1. MnGa2Se4 (I-4): r2SCAN+rVV10 D_calc 4.91 g/cm³, decomposition energy (negative if stable) -10 meV atom⁻¹, atomization energy per atom 3.68 eV atom⁻¹
2. cesium cerium zinc sulfide (CsCeZnS3) (#63): DFT (r2SCAN) D_calc 4.08 g/cm³, decomposition energy (negative if stable) -9 meV atom⁻¹, atomization energy per atom 4.25 eV atom⁻¹
3. MgIn4ON4 (#31): r2SCAN+rVV10 D_calc 6.22 g/cm³, decomposition energy (negative if stable) 93 meV atom⁻¹, atomization energy per atom 4.08 eV atom⁻¹
4. Mn8Ge2B3 (#59): DFT (r2SCAN) D_calc 6.83 g/cm³, decomposition energy (negative if stable) 47 meV atom⁻¹, atomization energy per atom 4.27 eV atom⁻¹, total density of states (TDOS) at E_F 0.32 per eV per atom
5. Gd2Ni2O7 (Fd-3m): DFT (r2SCAN) D_calc 7.43 g/cm³, decomposition energy (negative if stable) 54 meV atom⁻¹, atomization energy per atom 5.57 eV atom⁻¹
6. tantalum tungsten nitride (TaWN) (#129): r2SCAN+rVV10 D_calc 16.99 g/cm³, decomposition energy (negative if stable) 70 meV atom⁻¹, atomization energy per atom 8.06 eV atom⁻¹, total density of states (TDOS) at E_F 0.22 per eV per atom
7. RbLiBaCaH6 (#216): DFT (r2SCAN) D_calc 2.95 g/cm³, atomization energy per atom 2.54 eV atom⁻¹
8. strontium yttrium osmium oxide (Sr7Y5Os4O24) (#1): DFT (r2SCAN) D_calc 6.70 g/cm³, decomposition energy (negative if stable) 38 meV atom⁻¹, atomization energy per atom 6.11 eV atom⁻¹, total density of states (TDOS) at E_F 0.10 per eV per atom